| crystal | symmetry | functional | result |
|---|---|---|---|
| ScCoZn | No. 74 | r2SCAN meta-GGA | shortest Co–Co distance 2.49 Å; shortest Zn–Zn distance 2.50 Å; nearest-neighbour Sc–Zn distance 2.92 Å |
| Cu5Sb2 | No. 72 | r2SCAN meta-GGA | shortest Cu–Cu distance 2.56 Å; nearest-neighbour Cu–Sb distance 2.69 Å |
| Al2RhC4O4Cl7 | No. 2 | r²SCAN+rVV10 | nearest-neighbour C–O distance 1.13 Å; nearest-neighbour Rh–C distance 1.95 Å; nearest-neighbour Al–Cl distance 2.11 Å |
| Mg2Co3MnS8 | No. 166 | r2SCAN meta-GGA | nearest-neighbour Co–S distance 2.29 Å; nearest-neighbour Mg–S distance 2.40 Å; nearest-neighbour Mn–S distance 2.42 Å |
| Ca3Mg7Pt4 | C2/m | r2SCAN meta-GGA | nearest-neighbour Mg–Pt distance 2.64 Å; nearest-neighbour Ca–Pt distance 3.03 Å |
| Nb3Fe8In | No. 156 | r2SCAN meta-GGA | shortest Fe–Fe distance 2.42 Å; nearest-neighbour Nb–Fe distance 2.80 Å; nearest-neighbour Fe–In distance 2.87 Å |
| UCI | C2/m | r²SCAN+rVV10 | shortest C–C distance 1.40 Å; nearest-neighbour U–C distance 2.29 Å; nearest-neighbour U–I distance 3.15 Å |
| LiYCdBr6 | P-31c | r²SCAN+rVV10 | nearest-neighbour Cd–Br distance 2.78 Å; nearest-neighbour Li–Br distance 2.78 Å; nearest-neighbour Y–Br distance 2.79 Å |
| KHIBr | Pm | r²SCAN+rVV10 | nearest-neighbour H–Br distance 1.51 Å; nearest-neighbour H–I distance 2.23 Å; nearest-neighbour K–Br distance 3.38 Å |
| PdAu4Zn | C2/m | r2SCAN meta-GGA | nearest-neighbour Au–Zn distance 2.80 Å; nearest-neighbour Pd–Au distance 2.80 Å |
| La2Pt3InSi4 | No. 115 | r2SCAN meta-GGA | nearest-neighbour Pt–Si distance 2.42 Å; nearest-neighbour In–Si distance 2.65 Å; nearest-neighbour La–Si distance 3.25 Å |
| C12H9Br2IN2Zn | No. 2 | r²SCAN+rVV10 | nearest-neighbour H–C distance 1.08 Å; nearest-neighbour N–C distance 1.29 Å; shortest C–C distance 1.38 Å; nearest-neighbour N–Zn distance 2.05 Å; nearest-neighbour C–I distance 2.10 Å; nearest-neighbour Zn–Br distance 2.34 Å |
| PdRuBr6 | No. 12 | r²SCAN+rVV10 | nearest-neighbour Ru–Br distance 2.42 Å; nearest-neighbour Pd–Br distance 2.45 Å |
| CaLaPdZn | Amm2 | r2SCAN meta-GGA | nearest-neighbour Pd–Zn distance 2.72 Å; nearest-neighbour La–Pd distance 3.07 Å; nearest-neighbour Ca–Zn distance 3.09 Å |
| C13H14ClN3O3 | No. 2 | r²SCAN+rVV10 | nearest-neighbour H–O distance 0.97 Å; nearest-neighbour H–N distance 1.03 Å; nearest-neighbour C–H distance 1.08 Å; nearest-neighbour C–O distance 1.23 Å; nearest-neighbour C–N distance 1.29 Å; shortest C–C distance 1.38 Å |
| LaPd3Sn2 | C2/m | r2SCAN meta-GGA | nearest-neighbour Pd–Sn distance 2.60 Å; nearest-neighbour La–Pd distance 3.24 Å; nearest-neighbour La–Sn distance 3.33 Å |